DFT results

Task: estimate the GFN1-xTB (tight binding) result for trigonal TiMo3S2Se6 (space group P3m1) ((0001) biaxial strain, ε = -3%) (remark: doubtful: it relaxed to a cell whose proportions differ from the given one's by over 8%).
Answer: strain energy 17.25 meV/atom and average in-plane normal stress (+ tensile, − compressive) -5.014 GPa

Q: What does DFT (PBEsol) give for monoclinic RbK2InCl4 (space group P2/m) ((001) biaxial strain, ε = +0.75%)?
A: The strain energy is 0.243 meV/atom and the average in-plane normal stress (+ tensile, − compressive) is 0.163 GPa.